Calculated properties

| compound | symmetry | functional | remark | formation energy from the elements [eV per atom] |
|---|---|---|---|---|
| Pt7Nb6 | No. 166 | optB88-vdW | doubtful: it includes the strain energy of another functional's geometry | -0.44 |